crystal & space group & system & method & VBM depth below vacuum [eV] \\
\hline
cadmium aluminate(100) surface & Pnma, no. 62 & - & DFT (r2SCAN) & 4.9 \\
Li4Cu2Te3 & P-3m1 & (0001) surface & r2SCAN+D4 & 4.9 \\
K2SnSi3O9·H2O & P21/c & (011) surface & DFT (r2SCAN) & 5.4 \\
PoSe$_3$(10$\bar{1}$) surface & P2$_1$/m, no. 11 & - & r2SCAN+rVV10 & 5.0 \\
SnGe$_2$O$_6$(10$\bar{1}$1) surface & P$\bar{3}$1m, no. 162 & - & DFT (r2SCAN) & 7.7 \\
CrCoB$_2$O$_6$(11$\bar{1}$) surface & C2/c, no. 15 & - & r2SCAN+U & 5.8 \\
CdSb-type zinc monoarsenide(111) surface & - & - & DFT (r2SCAN) & 4.6 \\
Mg2Ge5N8 & P21/m & (100) surface & DFT (r2SCAN) & 4.2 \\
Ti$_2$NiZn$_3$O$_9$(11$\bar{2}$0) surface & P3c1, no. 158 & non-spin-polarized & DFT (r2SCAN) & 6.9 \\
W$_2$Sn$_3$O$_9$(11$\bar{2}$0) surface & P6$_3$/m, no. 176 & - & DFT (r2SCAN) & 5.8 \\
monoclinic yttrium oxytungstate(013) surface & - & - & r2SCAN+rVV10 & 6.6 \\
Be$_2$CdTe$_3$(010) surface & Cc, no. 9 & - & r2SCAN+rVV10 & 5.4 \\